Computed values

When Hf₅CN₄(0 0 1) surface (#87) (4.6 Å thick layer) is calculated with DFT-PBE, the electron work function is 2.76 eV.

We ran DFT-PBE on Y₂AlSi₂(1 0 0) surface (#71) (10.2 Å thick layer) and found that its electron work function is 3.57 eV.

When HfSe(112̄0) surface (#187) (3.5 Å thick layer) is calculated with DFT-PBEsol, the electron work function is 4.24 eV.

We ran LAK on Sn substituting for Bi in a sheet of MnBi2Te4 (12.5% Sn) (remark: doubtful) and found that its electron work function is 4.89 eV.

When the (110) surface of NaIn (Pm-3m) (13.4 Å film) is calculated with DFT (LDA), the electron work function is 2.57 eV.

We ran rev-vdW-DF2 on a (001) surface slab of molybdenum disilicide (approx. thickness 8 Å, As instead of the outermost Si) and found that its electron work function is 5.14 eV.

When the (100) surface of CoPtGeSi (Pmn21) (5.2 Å film) is calculated with DFT-PBE, the electron work function is 4.71 eV.

When CrFeAs₂(0 1 0) surface (#26) (18.1 Å thick layer) is calculated with DFT-PBEsol, the electron work function is 3.87 eV.

We ran DFT (r2SCAN) on Hf₂TiC₃(0 1 0) surface (#71) (9.0 Å thick layer) and found that its electron work function is 4.17 eV.

When a (100) surface slab of ThNi (approx. thickness 14 Å, La instead of the outermost Th) is calculated with DFT-PBEsol, the electron work function is 2.34 eV.

When Ru₂Al₃(0 0 1) surface (#139) (14.3 Å thick layer) is calculated with DFT-PBEsol, the electron work function is 3.33 eV.

We ran DFT-PBEsol on PdNi(112̄0) surface (#166) (5.3 Å thick layer) and found that its electron work function is 4.79 eV.